rVV10 run on Ba2Bi2Te5 (space group P-3m1, trigonal) finished: average volume per atom = 40 Å^3/atom
WC run on PdAu7 (space group Cmmm, orthorhombic), uniaxially strained by -1% along [100] finished: average volume per atom = 17 Å^3/atom